{"compound": "a free-standing (100) film of 6 cation layers cut from polar orthorhombic (Pca21) HfO2", "system": "polar axis c, 1×2 cell, bare, doped with 1 Be for Hf and 1 O vacancy per 51 Å² cell, dopants in the second cation layer", "method": "PBEsol on r2SCAN+rVV10 geometries", "remark": "not checked against measurements", "doping energy per Be atom, wurtzite BeO source and m-HfO2 sink [eV per Be]": 1.230, "change in vacuum-level offset upon doping (face nearer the dopants minus far face) [eV]": 0.14}
{"compound": "free-standing (101) slab of tetragonal (P42/nmc) Hf0.5Zr0.5O2 with 6 cation layers", "system": "hkl referred to a 3.6×3.6×5.2 Å cell, Hf/Zr alternating planes, clean surfaces, 1 Be substituting Hf and 1 O vacancy per 45 Å², dopants in the topmost cation layer", "method": "PBEsol on r2SCAN+rVV10 geometries", "remark": "not checked against measurements; the doped film is only metastable", "doping energy per Be atom, wurtzite BeO source and m-HfO2 sink [eV per Be]": 0.939, "change in vacuum-level offset upon doping (face nearer the dopants minus far face) [eV]": -0.09}